Computed values

Task: estimate the HSE06 result for SnAg (No. 51).
Answer: theoretical band-gap energy 0.0 eV

Q: What does r2SCAN give for ScCaNaF6 (No. 143)?
A: The theoretical band-gap energy is 7.0 eV.

Task: estimate the HSE06+D3(BJ) result for ZrSn2Se6 (No. 148) ((0001) biaxial strain, ε∥ = -3.6%, ε⊥ = 0).
Answer: theoretical band-gap energy 0.8 eV

Task: estimate the vdW-DF-C09 result for OsRbF6 (No. 166).
Answer: theoretical band-gap energy 1.0 eV

Task: estimate the SCAN0 result for In3AlP2Sb2 (Pmm2).
Answer: theoretical band-gap energy 1.6 eV

Task: estimate the HSE06 result for PdFrSe2 (No. 63).
Answer: theoretical band-gap energy 0.0 eV

Q: What does HSE06 give for AlFeRh2 (No. 123)?
A: The theoretical band-gap energy is 0.0 eV.

Task: estimate the HSE06 result for LiAgZnSiSe3Te (P1).
Answer: theoretical band-gap energy 1.8 eV

Task: estimate the M06-2X result for HgHfS2 (No. 156).
Answer: theoretical band-gap energy 2.2 eV

Task: estimate the HSE06 result for AgYNa2IBr5 (No. 1).
Answer: theoretical band-gap energy 4.4 eV

Task: estimate the HISS result for RuPbTeO6 (No. 149) (biaxial ε∥ = +1%, (0001) plane).
Answer: theoretical band-gap energy 2.9 eV

Task: estimate the HSE06 result for Mg2SSe (R-3m) (-3% biaxial strain in the (0001) plane).
Answer: theoretical band-gap energy 2.7 eV

Task: estimate the WC result for Zn2CdMg (No. 139).
Answer: theoretical band-gap energy 0.0 eV

Task: estimate the LC-ωPBE result for ZnBeSe2 (No. 160) ([0001] axis strained uniaxially by +3%).
Answer: theoretical band-gap energy 7.9 eV

Q: What does revPBE0 give for Zn3CdSeTe3 (No. 160) (under 2 GPa pressure)?
A: The theoretical band-gap energy is 2.6 eV.

Task: estimate the HSE06 result for InCsO2 (No. 160).
Answer: theoretical band-gap energy 3.6 eV

Q: What does r²SCANh give for LuRbSe2 (No. 166)?
A: The theoretical band-gap energy is 2.8 eV.

As measured, ZnCu2GeSe4 (tetragonal) has a band gap of 1.63 eV.
Q: What does r²SCAN-L give for stannite-type ZnCu2GeSe4?
A: The theoretical band-gap energy is 0.0 eV.

Q: What does DD-RSH-CAM give for Al3P2As (No. 119) (biaxial ε∥ = +3%, (001) plane)?
A: The theoretical band-gap energy is 2.0 eV.

Q: What does PBEsol give for GaNi2Co (No. 123) ([001] axis strained uniaxially by -2%)?
A: The theoretical band-gap energy is 0.0 eV.

Q: What does HSE12 give for L10 AuCu (P4/mmm)?
A: The theoretical band-gap energy is 0.0 eV.

Experimentally, InS (Pnnm) has a band gap of 1.9 eV (orthorhombic).
Q: What does HSE06 give for orthorhombic InS?
A: The theoretical band-gap energy is 1.6 eV.

Task: estimate the HSE06 result for CoCu2SiSe4 (No. 121) (remark: doubtful).
Answer: theoretical band-gap energy 1.6 eV

Task: estimate the HSE12s result for GeSiC2 (No. 160).
Answer: theoretical band-gap energy 1.1 eV